DFT results

DFT (PBEsol) predicts that RuCoNi3Al5 [No. 38] has an electronic density of states near the Fermi level (within about 0.2 eV) of 0.506 states/eV per atom, a spin polarisation in the vicinity of the Fermi level of -2.70 % and a maximum atom-resolved spin moment of 0.495 Bohr magnetons.
LDA (VWN) gives SnZnTe2 [No. 99] an electronic density of states near the Fermi level (within about 0.2 eV) of 0.411 states/eV per atom and an avg. Fermi velocity v_F of 5.957 10⁵ m/s.
r2SCAN meta-GGA predicts that MnFeCo3Ni3 [No. 166] ((0001) in-plane biaxial strain of -0.8%) has an electronic density of states near the Fermi level (within about 0.2 eV) of 0.633 states/eV per atom, a spin polarisation in the vicinity of the Fermi level of -56.01 % and a maximum atom-resolved spin moment of 3.310 Bohr magnetons.
DFT (PBE) predicts that CuZnO2 [No. 115] ((001) in-plane biaxial strain of +2%) has an electronic density of states near the Fermi level (within about 0.2 eV) of 0.663 states/eV per atom.